Task: estimate the r²SCAN+rVV10 result for a (001)-oriented AgZn₂AlTe₄ surface (P4̄2m).
Answer: surface energy σ 0.43 J m⁻²